Computed values

As measured, MoAlB (Cmcm) has a density of 6.373 g/cm³. PBE predicts that MoAlB MAB phase (Cmcm) has a density of 6.32 g/cm^3, a formation energy with respect to competing phases of -45 meV atom⁻¹, a cohesive energy E_c of 5.78 eV per atom and a D(E_F) of 0.23 per eV per atom.
r²SCAN gives BaRh2Sn2 (I4/mmm) (treated as non-magnetic) a density of 7.94 g/cm^3, a cohesive energy E_c of 4.55 eV per atom and a D(E_F) of 0.337 per eV per atom.
r²SCAN gives Mg2MnAs2 (Ibam) a density of 4.29 g/cm^3, a formation energy with respect to competing phases of 17 meV atom⁻¹ and a cohesive energy E_c of 3.12 eV per atom.
r²SCAN predicts that KZnAs (P63/mmc) has a density of 3.79 g/cm^3, a formation energy with respect to competing phases of -103 meV atom⁻¹ and a cohesive energy E_c of 2.34 eV per atom.
r²SCAN+D4 predicts that silicon dibromide (P-1) has a density of 3.53 g/cm^3.
r²SCAN+rVV10 predicts that CsMn2Cd2As3 (P63/mmc) has a density of 5.60 g/cm^3 and a cohesive energy E_c of 2.86 eV per atom.
r²SCAN predicts that Ti3RhC2 (P63/mmc) has a density of 6.32 g/cm^3, a formation energy with respect to competing phases of 41 meV atom⁻¹, a cohesive energy E_c of 6.68 eV per atom and a D(E_F) of 0.31 per eV per atom.
r²SCAN+rVV10 gives K2Si5S11 (P1) a density of 2.14 g/cm^3, a formation energy with respect to competing phases of 64 meV atom⁻¹ and a cohesive energy E_c of 4.22 eV per atom.
In experiments on ThSiO4 (I41/amd), the density is 6.7 g/cm³ (tetragonal, 298 K). r²SCAN+rVV10 predicts that α-thorium orthosilicate has a density of 6.70 g/cm^3, a formation energy with respect to competing phases of -17 meV atom⁻¹ and a cohesive energy E_c of 7.44 eV per atom.
r²SCAN+rVV10 predicts that RbAgCuF6 (C2/c) has a density of 4.62 g/cm^3 and a cohesive energy E_c of 3.43 eV per atom.
r²SCAN predicts that Be4Cl3F5 (P1) has a density of 2.04 g/cm^3, a formation energy with respect to competing phases of 29 meV atom⁻¹ and a cohesive energy E_c of 4.71 eV per atom.
r²SCAN predicts that CsRh4Zn2As2 (P4/mmm) has a density of 7.87 g/cm^3, a cohesive energy E_c of 3.98 eV per atom and a D(E_F) of 0.332 per eV per atom.
PBEsol predicts that YNiSi (Pnma) has a density of 5.89 g/cm^3 and a D(E_F) of 0.61 per eV per atom.
r²SCAN gives Li2Ba2BeSi5O14 (P2) a density of 3.75 g/cm^3 and a cohesive energy E_c of 6.12 eV per atom.
r²SCAN predicts that NiFe2VO6 (P21) has a density of 5.35 g/cm^3, a formation energy with respect to competing phases of 59 meV atom⁻¹ and a cohesive energy E_c of 5.41 eV per atom.
Experiment gives Mn3(BO3)2 (jimboite, Pnnm) a density of 3.98 g/cm³. r²SCAN+U gives manganese orthoborate (R32) a density of 4.09 g/cm^3 and a formation energy with respect to competing phases of 55 meV atom⁻¹.